[r²SCAN+rVV10] fluorinated α-Al2O3(0001), with 10.2 F per nm², ligand transfer F* + AlCl(CH3)2 → Cl* + AlF(CH3)2, which hands Cl to a top Al atom (originally bonded to 2 O and 2 F), 1.37 nm² cell (remark: the starting site has a lower form): transition-state Bader charge of the reacting F atom = -0.93 e, transition-state Bader charge of the reacting Cl atom = -0.81 e
[r²SCAN+rVV10] W(110) with a terrace F density of 0.9 per nm², etch step *W + *F → WF(g) (the W is an adatom, and takes F from the terrace), simulation cell with a 1.13 nm² cross-section parallel to the surface (remark: the saddle may be that of another motion): transition-state Bader charge of the reacting F atom = -0.72 e